Computed values

Calculations on thermal ALD of TiSi on Si-terminated TiSi(210) (axes b < c < a) from Ti(N(CH3)2)4, then Si2H6 (doses: 10 Pa for 2 s then 100 Pa for 10 s, with 5 s purges) with a mean-field microkinetic model on optB88-vdW//rev-vdW-DF2 (worse than guessing on published processes) (remark: this model missed its lab check; growth from the precursor alone may be false; the model has no sink for the precursor's carbon, so any that stays limits growth; saturation is unsure, as dense layers rebuild the surface; no growth of TiSi, with solid C favoured; that may be false, as this functional puts deposition too far uphill; not yet steady) yield a net Si growth per cycle (200 °C) of 0.29 atoms/nm² and a net Ti growth per cycle (200 °C) of 0.15 atoms/nm².
Calculations on thermal ALD of ZrSi2 on Si-terminated ZrSi2(021) (axes c < a < b) from Zr(N(CH3)2)3Cp, then Si3H8 (doses: 10 Pa for 2 s then 100 Pa for 10 s, with 5 s purges) with a mean-field microkinetic model on rev-vdW-DF2 (worse than guessing on published processes) (remark: this model missed its lab check; the model has no sink for the precursor's carbon, so any that stays limits growth; no growth of ZrSi2, with solid Si3N4 favoured; that may be false, as this functional puts deposition too far uphill) yield a net Si growth per cycle (100 °C) of 0.00 atoms/nm², a net Zr growth per cycle (100 °C) of 0.00 atoms/nm², a net Si growth per cycle (200 °C) of 0.00 atoms/nm² and a net Zr growth per cycle (200 °C) of 0.00 atoms/nm².
With a mean-field microkinetic model on r2SCAN+rVV10//rev-vdW-DF2 (worse than guessing on published processes), we obtain for the TiI4/purge/SiH3N(CH3)2/purge sequence for thermal TiSi2 ALD on C54-TiSi2(111) with Si termination (doses: 10 Pa for 2 s then 100 Pa for 10 s, with 5 s purges) (remark: this model missed its lab check; some by-products' volatility is assumed; saturation is unsure, as dense layers rebuild the surface; no growth of TiSi2, with solid C favoured; that may be false, as this functional puts deposition too far uphill) a net Si growth per cycle (300 °C) of 0.014 atoms/nm², a net Ti growth per cycle (300 °C) of 0.0072 atoms/nm², a net Si growth per cycle (400 °C) of -0.069 atoms/nm² and a net Ti growth per cycle (400 °C) of -0.034 atoms/nm².
Calculations on thermal ALD of Ti5Si3 on Si/Ti-terminated Ti5Si3(0001) from Ti(CH3)2Cp2, then SiH2Cl2 (doses: 10 Pa for 2 s then 100 Pa for 10 s, with 5 s purges) with a mean-field microkinetic model on RPBE//rev-vdW-DF2 (worse than guessing on published processes) (remark: this model missed its lab check; the model has no sink for the precursor's carbon, so any that stays limits growth; some by-products' volatility is assumed; no growth of Ti5Si3, with solid TiCl3 favoured; that may be false, as this functional puts deposition too far uphill) yield a net Si growth per cycle (100 °C) of 0.00 atoms/nm², a net Ti growth per cycle (100 °C) of 0.00 atoms/nm², a net Si growth per cycle (200 °C) of 0.00 atoms/nm² and a net Ti growth per cycle (200 °C) of 0.00 atoms/nm².
With a mean-field microkinetic model on rev-vdW-DF2 (worse than guessing on published processes), we obtain for thermal ALD of CoSi on Co/Si-terminated CoSi(100) from Co2(CO)8, then Si2Cl6, then H2 (doses: 10 Pa for 2 s then 100 Pa for 10 s then 100 Pa for 10 s, with 5 s purges) (remark: this model missed its lab check; growth from the precursor alone may be false; the model has no sink for the precursor's carbon, so any that stays limits growth; self-limited growth, off the film's composition, with solid SiO2 favoured) a net Si growth per cycle (100 °C) of 0.0052 atoms/nm².